DFT-LDA run on CsAuS in Cmcm finished: average volume per atom = 30.2 A^3/atom